When Ni2CuAl5 [Pm] is calculated with SCAN (remark: doubtful: it includes the strain energy of another functional's geometry), the E_form is -0.37 eV per atom.